Calculated properties

crystal; system; functional; remark; log10 of the rate of crossing the barrier in s⁻¹ (from the gas at 1 Torr, per free site, 25 °C); log10 of the rate of crossing the barrier in s⁻¹ (from the gas at 1 Torr, per free site, 250 °C); log10 of the rate of crossing the barrier in s⁻¹ (from the gas at 1 Torr, per free site, 600 °C)
Si(100)-(2×1) surface with every surface dimer terminated by one H per atom; etch step (*Si)2(*SiH)SiH + HF(g) → (*Si)(*SiH)SiHF + *SiH (HF breaking the Si-Si back bond), surface area of 1.18 nm² per cell; transition-state theory on RPBE//r²SCAN+rVV10; r2SCAN+rVV10 missed its lab check on barriers; -24.7; -12.7; -6.1